DFT results

We ran r2SCAN meta-GGA on K<sub>2</sub>LaIO<sub>6</sub> (Fm-3m, no. 225) and found that its cell volume per atom is 15 Å³ per atom. When KErW2O8 (C2/c) is calculated with r2SCAN meta-GGA, the shear modulus G is 44.5 GPa, the Young's modulus (Y) is 117 GPa, the ν is 0.32, the mass density is 7.51 g/cm^3, the bulk modulus under hydrostatic loading is 105 GPa and the universal elastic anisotropy index is 1.2. When C<sub>30</sub>H<sub>30</sub>N<sub>2</sub>O<sub>16</sub>Y<sub>2</sub> (P-1, no. 2) is calculated with r2SCAN+rVV10, the electron DOS effective mass is 13 m₀, the N<sub>C</sub> (300 K) is 1.1e+21 cm⁻³, the energy difference between the first and second conduction bands is 0.15 eV, the hole effective mass m<sub>p</sub>* is 17 m₀, the valence band DOS mass is 12 m₀ and the N<sub>v</sub> at 300 K is 1e+21 cm⁻³. When Y<sub>2</sub>ScZrBi<sub>4</sub> (P2/m, no. 10) is calculated with r2SCAN+rVV10, the L* value is 72, the CIELAB red-green coordinate a* is 1, the b* (CIELAB color) is 2 and the chroma in the CIE L*a*b* colour space is 2. When RuP<sub>2</sub>O<sub>7</sub> (P-1, no. 2) is calculated with r2SCAN meta-GGA, the number of 4d electrons per ruthenium atom in filled states is 5.8, the occupied Ru 4d band center relative to the valence band maximum is -3.62 eV, the number of 3p electrons per phosphorus atom in filled states is 1.1, the occupied P 3p band center relative to the valence band maximum is -6.95 eV, the number of 2p electrons per oxygen atom in filled states is 4.9 and the occupied O 2p band center relative to the valence band maximum is -4.61 eV. We ran r2SCAN meta-GGA on Sc<sub>8</sub>C<sub>5</sub> (C2/m, no. 12) and found that its shear modulus G is 48.4 GPa, its Young's modulus (Y) is 125 GPa, its ν is 0.29, its mass density is 3.29 g/cm^3, its bulk modulus under hydrostatic loading is 100 GPa and its universal elastic anisotropy index is 1.6. When InS (Immm, no. 71) is calculated with r2SCAN+rVV10 shifted to the HSE06 gap, the long-wavelength refractive index is 2.66, the high-frequency dielectric constant is 7.07, the RI at 589 nm is 2.95, the optical birefringence (λ → ∞) is 0.275, the birefringence (λ = 589 nm) is 0.548 and the direct optical absorption onset E<sub>onset</sub> at 1 μm⁻¹ is 2.35 eV. We ran r2SCAN+U on In2CrF8 (C2/m) and found that its cell volume per atom is 13 Å³ per atom. When Mg5CuAu4 (P4/mmm) is calculated with r2SCAN meta-GGA, the electronic density of states N(E<sub>F</sub>) with SO coupling is 0.28 per eV per atom. We ran r2SCAN+rVV10 on RaYAgTe<sub>3</sub> (Cmcm, no. 63) and found that its number of 4d electrons per silver atom in filled states is 9.9, its occupied Ag 4d band center relative to the valence band maximum is -4.32 eV, its number of 4d electrons per yttrium atom in filled states is 1.9, its number of 5s electrons per tellurium atom in filled states is 1.8, its occupied Te 5s band center relative to the valence band maximum is -10.71 eV and its number of 5p electrons per tellurium atom in filled states is 4.9. When C12H22CdCl2N4S2 (P-1) is calculated with r2SCAN+rVV10, the elastic stiffness constant C<sub>44</sub> is 11.3 GPa, the elastic stiffness constant C<sub>55</sub> is 4.0 GPa, the elastic stiffness constant C<sub>66</sub> is 10.8 GPa, the elastic stiffness constant C<sub>14</sub> is 6.5 GPa, the elastic stiffness constant C<sub>15</sub> is -2.1 GPa and the elastic stiffness constant C<sub>16</sub> is -8.7 GPa. When (ClO2)GeF5 (C2221) is calculated with r2SCAN+rVV10, the hull distance is 0.0 meV/atom, the crystal binding energy relative to isolated atoms is 3.33 eV atom⁻¹ and the mass density is 3.30 g/cm^3.